C₂H₂(ads) → CHC(ads) + H(ads) on the Mo(111) surface by r2SCAN+rVV10//rev-vdW-DF2 (remark: not checked against measurements) → reaction energy (each species adsorbed separately) -0.39 eV
OH-terminated amorphous SiO₂ (4.1 OH nm⁻²), reaction O-H* + Ru(EtCp)2 → O-Ru(EtCp)* + EtCpH (Ru(EtCp)2 = bis(ethylcyclopentadienyl)ruthenium) at a full inhibitor layer of butyl(dimethylamino)dimethylsilane (bound by SiMe2(nBu)(NMe2) + H* → SiC6H15* + C2H7N; 2.1 per nm²), A = 1.45 nm² per cell by HSE06-D3(BJ)//r2SCAN+rVV10 (remark: not checked against measurements; one patch of a glass that a learned potential made; the slab has a lower form) → reaction energy (from the separated reactants to the adsorbed products) 1.61 eV
the reaction CHC* + O* → C2* + OH* on Rh(111) by optB88-vdW//rev-vdW-DF2 (remark: not checked against measurements) → reaction energy (each species adsorbed separately) 0.85 eV
the reaction CHCHNH* → CHCHN* + H* on Si-terminated NiSi2(111) by r2SCAN+rVV10//rev-vdW-DF2 (remark: not checked against measurements) → reaction energy (each species adsorbed separately) 0.58 eV